Computed values

* bare Si(001)-2×1, band of the antisymmetric deformation of SiH3 bonded to Si (2 modes per cell) at the reacting site after the step Si2H6(g) → Si2H5* + H* (at neighbouring atoms of two dimers in one row (bare Si and bare Ge)), cell area 2.4 nm²: PBEsol (remark: not checked against measurements; the product may have lower forms) infrared band strength per cell for out-of-plane polarisation 57 km/mol
* Q³ α-cristobalite SiO₂(101) surface (4.9 SiOH nm⁻²), band of the O-H stretch of hydrogen-bonded OH bonded to Si (the lower in wavenumber of 2 such; one mode per cell) at the reacting site after the step O-H* + SiPh(OMe)3 → O-SiPh(OMe)2* + MeOH, cell area 1.6 nm²: PBEsol (remark: not checked against measurements; the product may have lower forms) infrared band strength per cell for out-of-plane polarisation 360 km/mol